{"formula": "adsorbate-free buckled-dimer Ge(100)-p(2×2) surface", "case": "one impact of a neutral 15 eV Ar atom, normal incidence, b = 1.00 Å and 1.57 Å to Ge atoms at 1.6 Å and 3.0 Å below the top respectively, T_s = 0 K, depth counted from the highest atom of the host, positive below", "xc": "r2SCAN molecular dynamics", "remark": "one trajectory, not a mean", "PE gain (t = 252.5 fs) [eV]": 6.79, "PE gain (t = 546.5 fs) [eV]": 4.80}